Simulation summary

- Ta(CH₃)₃Br₂ + Al(CH₃)₃ → Ta(CH₃)₄Br + Al(CH₃)₂Br (gas-phase ligand exchange): PW6B95-D3(BJ)//ωB97X-D3(BJ) (remark: not checked against measurements) enthalpy of reaction at 298 K 21.8 kJ mol⁻¹
- SiF₃-CF₃ cluster (modelling a low-k film, as deposited or after a plasma) undergoing Si-C bond cleavage by F⁻ in water, 3 additional explicit water molecules, 1 M etchant, associative mechanism: B3LYP-D4/C-PCM (remark: this method missed its lab check) free energy difference at 25 °C between the two points that fix the ωB97M-V barrier (upper minus lower) 121.9 kJ mol⁻¹
- the reaction 9 Cu(hfac)(vtms)(g) + 67 [Al(CH3)2Cl]2(g) + 117/2 H2(g) → Cu9Al4(s) + 63 AlH(CH3)2(g) + 67 Al(CH3)Cl2(g) + 9 vtms(g) + 18 C2H2(g) + 18 CO(g) + 66 CH3(g) + 54 HF(g), hfac: hexafluoroacetylacetonate, vtms: vinyltrimethylsilane, SiC5H12: RPBE//rev-vdW-DF2 (remark: this method missed its lab check, putting depositions too far uphill) ΔE_rxn (electronic) 229.66 eV, reaction free energy ΔG(T = 200 °C, p_i = 1 bar for each gas) 83.10 eV, reaction free energy ΔG(T = 300 °C, p_i = 1 bar for each gas) 55.32 eV, reaction free energy ΔG(T = 400 °C, p_i = 1 bar for each gas) 27.82 eV
- CCHCHCHCHC_ads on platinum (111): RPBE//rev-vdW-DF2 (remark: the same calculation in rev-vdW-DF2 missed its lab check) reaction energy of formation from gaseous CH₄ and gaseous H₂ 7.84 eV
- gas-phase conversion of IrCl₃ to Ir(NH₂NH)Cl₂ via protonolysis by N₂H₄ with release of HCl: ωB97X-D3(BJ) ΔS_rxn at 298 K and 1 bar -37.9 J/(mol K), vibrational zero-point term in Δ_rH -6.1 kJ mol⁻¹
- the aqueous cleavage of the Ti-O bond of Ti(OH)3-OSi(OH)3 (a cluster model of a silicate of Ti) by HF2⁻, 3 further explicit waters, etchant at 1 mol/L, a path on which the metal first binds the new group: r2SCAN-D4/SMD//B3LYP-D4 (remark: this method missed its lab check; includes the metal's uptake of water; the metal may hold too few waters; forms with a further bridge, which can be much lower, were left out) ΔG of INT3 vs. separated reactants (bond intact, new ligand other than H2O on the metal, 25 °C) -43.7 kJ mol⁻¹, free energy of the Ti–O bond-breaking transition state TS4 relative to the isolated reactants at 25 °C -38.0 kJ mol⁻¹
- ZrHfO₄ (No. 7), Sr-vacancy pair (Sr_Hf–V_O), polar orthorhombic phase, Hf and Zr in alternate (001) planes, charge 0, on the O site with 2 Hf at 2.04 to 2.13 Å and 1 Zr at 2.17 Å, atom: Zr with 6 O at 2.01 to 2.18 Å, 2.4 Å from the defect: r²SCAN ground-state q_Bader(Zr) 2.61 e, Zr Bader charge variation ΔQ with respect to the perfect lattice -0.06 e
- amorphous In2O3, O atom (bonded to 3 In; 2.78 Å from the defect) at interstitial H (charge +1; as a hydroxyl; nearest metals In at 2.5 Å, In at 2.6 Å, In at 2.7 Å, In at 2.8 Å and In at 2.9 Å): r²SCAN (remark: not checked against measurements; a learned potential made the glass; without the cell's charged background, about 0.2 eV higher per unit of positive charge; with the core hole its sign may differ) initial-state O 1s core-level shift (CLS) from the mean O binding energy in the defect-free film -0.56 eV, initial-state contribution to the O 1s binding energy shift, referenced to the same atom with no defect present 0.03 eV
- pre-reaction complex of the gas-phase ligand exchange TiHBr₃ + AlH₃ → TiH₂Br₂ + AlH₂Br, in the singlet electronic state: ωB97X-D3(BJ) ΔS with respect to the free reactants at 298 K and 1 bar -165.6 J/(mol K), d(Ti–Al) of the additional bond between the reactants 2.47 Å, Mayer bond order for the additional inter-reactant Ti-Al bond 0.66, d(Ti–H) of the additional bond between the reactants 1.91 Å, Mayer bond order for the additional inter-reactant Ti-H bond 0.38, d(H–Al) of the additional bond between the reactants 1.66 Å
- α-Ga2O3 (R-3c), Ni on Ga's site, charge -1, 2 unpaired electrons, no free-carrier scattering, 1e20 defects/cm³: PBEsol (partly with r2SCAN force constants) + T-matrix and Boltzmann transport (remark: the same calculation in r2SCAN missed its lab check on dopants that give free carriers; leaves out scattering by the defect's spin or reorientation) average defect scattering rate of 1.5 THz phonons from mass contrast alone 0.0071 ns⁻¹, average defect scattering rate of 2 THz phonons from mass contrast alone 0.025 ns⁻¹, average defect scattering rate of 3 THz phonons from mass contrast alone 0.18 ns⁻¹, average defect scattering rate of 4 THz phonons from mass contrast alone 1.3 ns⁻¹, average defect scattering rate of 6 THz phonons from mass contrast alone 2.8 ns⁻¹, average defect scattering rate of 8 THz phonons from mass contrast alone 3.8 ns⁻¹
- a-In-Ga-O (cation ratio In:Ga = 1:1), In atom (with a share of the trapped electrons; neighbours O at 2.11, 2.13 and 2.18 Å; nearest metal Ga at 2.75 Å; 1.49 Å from the defect) at an O vacancy (charge 0; the missing O was bonded to 1 In and 2 Ga; nearest metals In at 1.5 Å, Ga at 1.8 Å, Ga at 2.5 Å, Ga at 3.0 Å and Ga at 3.6 Å): r²SCAN (remark: such values missed their lab check, which had only other elements; a learned potential made the glass) QCC C_Q for In-115 159 MHz, quadrupole asymmetry parameter η 0.70
- alpha-quartz GeO₂, substitutional Mg on the Ge site, charge -1, spin 1/2, about C2 symmetry, nucleus: Ge with 4 O at 1.74 to 1.75 Å, 3.74 Å from the atom with the most spin, mean of 2 alike: PBEsol on HSE06 geometries (remark: the isotropic part lacks core polarization) a_iso(⁷³Ge) 0.63 MHz, ⁷³Ge anisotropic hf coupling A_aniso (A∥ = A_iso + 2A_aniso) -0.04 MHz